Within HSE06, Sr on Hf's site next to Sr on Hf's site in HfO2 [Pca21] (in its lowest form at each charge) (remark: not checked against measurements) is found to have a change in formation energy at a hydrostatic volume change of -1.5% (charge -2, Fermi level at the valence band top) of 623 meV, a change in formation energy at a hydrostatic volume change of +1.5% (charge -2, Fermi level at the valence band top) of -598 meV, a change in formation energy at -2% biaxial strain in the (001) plane (charge -2, Fermi level at the valence band top) of 940 meV, a change in formation energy at +2% biaxial strain in the (001) plane (charge -2, Fermi level at the valence band top) of -966 meV, a change in formation energy at -1% strain under uniaxial stress along [100] (charge -2, Fermi level at the valence band top) of 69 meV and a change in formation energy at +1% strain under uniaxial stress along [100] (charge -2, Fermi level at the valence band top) of -74 meV.
Within HSE06, Be_C-B_C in cubic diamond (C) (lowest-energy structure taken separately for each charge) is found to have a change in formation energy at a hydrostatic volume change of -1.5% (charge 0) of 267 meV, a change in formation energy at a hydrostatic volume change of +1.5% (charge 0) of -267 meV, a change in formation energy at -2% biaxial strain in the (001) plane in the most favourable orientation (charge 0) of 456 meV, a change in formation energy at +2% biaxial strain in the (001) plane in the most favourable orientation (charge 0) of -748 meV, a change in formation energy at -1% strain under uniaxial stress along [110] in the most favourable orientation (charge 0) of 88 meV and a change in formation energy at +1% strain under uniaxial stress along [110] in the most favourable orientation (charge 0) of -247 meV.
Within HSE06, N_i-Y_Al in wurtzite AlN [P6_3mc, #186] (lowest-energy structure taken separately for each charge) (remark: not checked against measurements) is found to have a change in formation energy at a hydrostatic volume change of -1.5% (charge +1, Fermi level at the valence band top) of 452 meV, a change in formation energy at a hydrostatic volume change of +1.5% (charge +1, Fermi level at the valence band top) of -446 meV, a change in formation energy at -2% biaxial strain in the (001) plane (charge +1, Fermi level at the valence band top) of 1048 meV, a change in formation energy at +2% biaxial strain in the (001) plane (charge +1, Fermi level at the valence band top) of -1010 meV, a change in formation energy at -1% strain under uniaxial stress along [100] in the most favourable orientation (charge +1, Fermi level at the valence band top) of 110 meV and a change in formation energy at +1% strain under uniaxial stress along [100] in the most favourable orientation (charge +1, Fermi level at the valence band top) of -224 meV.
Within HSE06, N_As-Ga_As in zinc blende AsGa [F-43m, #216] (lowest-energy structure taken separately for each charge) is found to have a change in formation energy at a hydrostatic volume change of -1.5% (charge -2, Fermi level at the valence band top) of -162 meV, a change in formation energy at a hydrostatic volume change of +1.5% (charge -2, Fermi level at the valence band top) of 149 meV, a change in formation energy at -2% biaxial strain in the (001) plane in the most favourable orientation (charge -2, Fermi level at the valence band top) of -446 meV, a change in formation energy at +2% biaxial strain in the (001) plane in the most favourable orientation (charge -2, Fermi level at the valence band top) of -74 meV, a change in formation energy at -1% strain under uniaxial stress along [110] in the most favourable orientation (charge -2, Fermi level at the valence band top) of -189 meV and a change in formation energy at +1% strain under uniaxial stress along [110] in the most favourable orientation (charge -2, Fermi level at the valence band top) of -21 meV.